DFT results

crystalline SiO$_{2}$ in the α-cristobalite form, (101) face, with 4.9 F atoms/nm², ligand transfer F* + CH3OH → OCH3* + HF, which hands OCH3 to a top Si atom (originally bonded to 3 O and 1 F), cell area 1.63 nm² by ωB97M-V//r2SCAN+rVV10 (remark: not checked against measurements) -> adsorption energy before reaction (negative if bound) -0.43 eV, reaction energy (from the separated reactants to the separated products) 0.22 eV, reaction energy (from the separated reactants to the adsorbed products, before desorption) -0.06 eV, desorption energy of the gaseous product 0.28 eV